Calculated properties

the (110) c-boron nitride surface (9.0 Å thick) was studied in PBE, where its average nearest-neighbour interatomic distance equals 1.526 Å, its distance between the top and bottom atomic planes of the slab equals 7.688 Å and its minimum distance between any two atoms equals 1.459 Å.
the (100) BAlN2 surface in Pmn21 (12.7 Å thick) was studied in r2SCAN+rVV10, where its ionization potential (IP) equals 5.17 eV.
Within r2SCAN+rVV10, a thin (11-20)-oriented layer of magnesium zinc oxide MgZnO2 (slab thickness ca. 8 Å, Miller indices {110} referred to the underlying cubic lattice) is found to have a theoretical E_g^dir of 1.358 eV.
Within PBE, a thin (001)-oriented layer of MoNi intermetallic (t_film ≈ 11 Å, surface ∥ parent {001}_tet, Nb replacing the outermost Mo) is found to have an average nearest-neighbour interatomic distance of 2.554 Å, a distance between the outermost atomic planes of 9.325 Å and a separation between a replacement atom and the closest atom in the rest of the thin film of 2.527 Å.
Within PBE, the barium platinum antimonide BaPtSb in P-6m2 (remark: doubtful) is found to have an average DOS within approximately ±0.4 eV of the Fermi level of 0.586 states/eV per atom.
The (111) surface of Cu2O in Pn-3m (12.4 Å film) was studied in PET-OMat-S+D3(BJ) (machine-learned potential), where its surface energy equals 1.20 J/m2.
ZnRh2O4 in Fd-3m was studied in LDA, where its theoretical bandgap equals 0.76 eV. Measurements on it find a band gap of 2.1 eV (normal spinel, approximate value, ligand-field gap).
A neutral antimony-on-indium antisite (next to 3 P and 1 Sb) in In2PSb in P3m1 (36-atom supercell, referenced to the pure elements) was studied in LDA (remark: doubtful: it includes the strain energy of another functional's geometry), where its defect formation energy equals 1.42 eV.
Within PET-OMAD-S (machine-learned potential), Zn substituting for Ir in fcc Ir in Fm-3m (1 in 27) is found to have a substitution energy of 0.17 eV.
Within PBE, Sc2TiSiO7 in Cm (remark: doubtful) is found to have a directionally averaged hole effective mass (harmonic mean) of 4.654 m_e.
arsenic(III) telluride in C2/m was studied in PBE+D3, where its theoretical bandgap equals 0.15 eV. Experimentally, it has a band gap of 1.0 eV (monoclinic, 0 K).
Within PBEsol, the (100) surface of orthorhombic ZnGeN2 in Pna21 (8.1 Å film) is found to have an ionization potential (IP) of 5.58 eV.
Mercury incorporated on the indium sublattice (site 1 of 7) in In7As6Sb in R3m (x_Hg = 4.76%) was studied in PBEsol, where its a equals 4.339 Å, its lattice parameter c equals 74.76 Å, its avg. dopant–NN distance (4 neighbors) equals 2.628 Å and its relative change in mean atomic volume equals -0.209 %.
A (110)-oriented surface of scandium indium nitride ScInN2 in P4/mmm (9.2 Å thick) was studied in r2SCAN+SOC, where its ionization potential (IP) equals 3.95 eV.
Within PET-OMat-S+D3(BJ) (machine-learned potential), a neutral phosphorus-on-nitrogen antisite (site 1 of 3) in Al2Ga4N3P3 in P3m1 (36-atom supercell, referenced to the pure elements) is found to have a defect formation energy of 0.47 eV.
Within PBE, bismuth incorporated on the lead sublattice (next to 1 Se and 5 Te) in SnPb3SeTe3 in P4/mmm (1 out of 12) is found to have an a of 4.563 Å, a lattice parameter c of 12.84 Å, an avg. dopant–NN distance (6 neighbors) of 3.169 Å and a relative change in mean atomic volume of 0.130 %.